Formula  Symmetry  Method  Result
zinc-blende Sn0.5Si0.5  -  DFT (PBEsol)  shear modulus (Hill average) 38.43 GPa; Young's modulus (Hill average) 95.60 GPa; Poisson's ratio (Hill average) 0.244; longitudinal speed of sound in a polycrystal 5.004 km/s; transverse speed of sound in a polycrystal 2.913 km/s; elastic Debye temperature 321.1 K
HfTiTa4Nb2C8  P-1  SevenNet-l3i5 (machine-learned potential)  shear modulus (Hill average) 167.2 GPa; Young's modulus (Hill average) 421.7 GPa; highest zone-centre vibration of the computed cell 702.1 cm⁻¹; energy of mixing from TiTa2NbC4 and HfTa2NbC4 in the C2/m structure 3.230 meV/atom; Poisson's ratio (Hill average) 0.261; longitudinal speed of sound in a polycrystal 6.771 km/s